Calculated properties

Pd4 Se1 [No. 114] / SevenNet-0 (machine-learned potential) / volume: 16.3 Å³/atom
CaSb2O4 [I4/mmm] / hybrid DFT (HSE06) / computed band gap: 2.16 eV
Mn1 Rh1 Zr2 [No. 65] / BEEF-vdW / density of states within about 0.2 eV of the Fermi level: 0.430 states/eV per atom
AsOI [P-1] / rVV10 / density: 4.748 g/cm³ / mean distance to the nearest neighbour: 2.159 Å / lattice constant a: 4.070 Å / lattice constant b: 6.269 Å / lattice constant c: 6.648 Å / mean distance from the O site to its 2 nearest neighbours: 1.871 Å
dichromium phosphide [No. 62] / DFT-PBEsol / computed band gap: 0.00 eV
Cl6 Mg1 Zn2 [No. 12], -2.25% biaxial strain in the (001) plane, other dimensions held / HSE06+BSE / binding energy of the lowest direct exciton: 1.016 eV / refractive index at 589 nm with excitons: 1.983
Mo1 Re2 Te8 W1 [No. 44] / DFT (r2SCAN) / computed band gap: 0.00 eV
Ir1 Ni1 P1 [No. 129] / MACE-MPA-0 (machine-learned potential) / shear modulus (Hill average): 53.14 GPa / Young's modulus (Hill average): 148.1 GPa / elastic constant C11: 308.8 GPa / elastic constant C12: 187.2 GPa / elastic constant C13: 177.0 GPa / elastic constant C33: 386.8 GPa
zinc-blende CdSe [F-43m] / DFT-PBEsol / lattice constant a: 6.090 Å / density: 5.628 g/cm³ / mean distance to the nearest neighbour: 2.637 Å; vs measured: a = 6.052 Å (zincblende, 300 K), density = 5.57 g/cm³ (sphalerite)
tetragonal SrCuO$_2$ / DFT (r2SCAN) / volume: 13.2 Å³/atom
Ag1 Mo1 Nb2 Ru4 [No. 123], -2% biaxial strain in the (001) plane / DFT-PBEsol / volume: 15.0 Å³/atom
hafnium silicon telluride [No. 129], on the lattice of HfSiSe / WC / density of states within about 0.2 eV of the Fermi level: 0.238 states/eV per atom
La1 Pt3 Rh1 Ru1 [No. 74] / mBEEF / density of states within about 0.4 eV of the Fermi level: 0.871 states/eV per atom
Ba2CuO2F2 [I4/mmm], at 4 GPa / DFT-PBEsol / density of states within about 0.2 eV of the Fermi level: 0.103 states/eV per atom
C5 Mo2 Ti2 W1 [No. 160], -1.2% biaxial strain in the (0001) plane / PET-OMat-S (machine-learned potential) / volume: 10.2 Å³/atom
TaTiVZrS8 [P2/m] / rev-vdW-DF2 / net magnetic moment: 0.13 μB/atom